DFT results

When W on Hf's site in HfO2 (Pca21) is calculated with DD-RSH-CAM, the distance from the W atom to its nearest neighbour, O (charge +2) is 1.81 Å, the displacement of the W atom from the lattice site (charge +2) is 0.03 Å, the distance from the W atom to its nearest neighbour, O (charge +1) is 1.93 Å, the displacement of the W atom from the lattice site (charge +1) is 0.03 Å, the distance from the W atom to its nearest neighbour, O (charge 0) is 2.03 Å and the displacement of the W atom from the lattice site (charge 0) is 0.05 Å.
When Wᵢ in ordered Hf₀.₅Zr₀.₅O₂ (P2₁) (an ordered alloy) is calculated with HSE06 (remark: this charge state isn't settled), the distance from the W atom to its nearest neighbour, O (charge +6) is 1.81 Å, the distance from the W atom to its nearest neighbour, O (charge +5) is 1.85 Å, the distance from the W atom to its nearest neighbour, O (charge +4) is 1.92 Å, the distance from the W atom to its nearest neighbour, O (charge +2) is 2.03 Å, the distance from the W atom to its nearest neighbour, O (charge +1) is 2.07 Å and the distance from the W atom to its nearest neighbour, O (charge 0) is 2.07 Å.